DFT results

According to DFT (PBE), cubic Ca₃AuN in Pm-3m has a density of 4.86 g/cm3, an energy above the lowest-energy combination of other phases of 21 meV atom⁻¹, a cohesion energy of 3.56 eV/atom and a density of states at the Fermi level of 0.51 per eV per atom.

At the r²SCAN+rVV10 level, monoclinic BaLaI₅ in P2₁/m shows a density of 4.90 g/cm3, an energy above the lowest-energy combination of other phases of 62 meV atom⁻¹ and a cohesion energy of 3.81 eV/atom.

At the r2SCAN meta-GGA level, trigonal ThAlGeSi in P-3m1 shows a density of 6.86 g/cm3, an energy above the lowest-energy combination of other phases of 101 meV atom⁻¹, a cohesion energy of 4.94 eV/atom and a density of states at the Fermi level of 0.38 per eV per atom.

At the r2SCAN meta-GGA level, CuCoO₂ delafossite shows a density of 6.56 g/cm3, an energy above the lowest-energy combination of other phases of -60 meV atom⁻¹ and a cohesion energy of 4.69 eV/atom.

According to r2SCAN meta-GGA, tetragonal Y₄Ti₃WSi₄ in P-42m has a density of 5.43 g/cm3, an energy above the lowest-energy combination of other phases of 18 meV atom⁻¹ and a cohesion energy of 5.46 eV/atom.

According to r2SCAN meta-GGA, cubic Mg₂PdAg in Fm-3m has a density of 6.52 g/cm3, an energy above the lowest-energy combination of other phases of 7 meV atom⁻¹, a cohesion energy of 3.06 eV/atom and a density of states at the Fermi level of 0.31 per eV per atom.

According to r2SCAN meta-GGA, orthorhombic ScAl₂N₃ in Cmc2₁ has a density of 3.39 g/cm3, an energy above the lowest-energy combination of other phases of 119 meV atom⁻¹ and a cohesion energy of 5.96 eV/atom.

According to r2SCAN meta-GGA, SrHgCdF6 in P3m1 has a density of 6.57 g/cm3, an energy above the lowest-energy combination of other phases of 12 meV atom⁻¹ and a cohesion energy of 3.73 eV/atom.

According to r2SCAN meta-GGA, tetragonal MgNiSi in P4/nmm has a density of 4.14 g/cm3, an energy above the lowest-energy combination of other phases of 45 meV atom⁻¹, a cohesion energy of 4.06 eV/atom and a density of states at the Fermi level of 0.49 per eV per atom.

At the r2SCAN meta-GGA level, Rh6PbGe4 in P-6m2 shows a density of 10.82 g/cm3, an energy above the lowest-energy combination of other phases of 25 meV atom⁻¹, a cohesion energy of 5.09 eV/atom and a density of states at the Fermi level of 0.49 per eV per atom.

At the r2SCAN meta-GGA level, KNbB2O6 in Cc shows a density of 3.12 g/cm3, an energy above the lowest-energy combination of other phases of 10 meV atom⁻¹ and a cohesion energy of 6.36 eV/atom.

According to r2SCAN meta-GGA, rhombohedral AlH₃ in R-3c has a density of 1.49 g/cm3, an energy above the lowest-energy combination of other phases of -69 meV atom⁻¹ and a cohesion energy of 2.72 eV/atom. In experiments on it, the density is 1.48 g/cm³ and the cohesive energy is 2.67 eV per atom.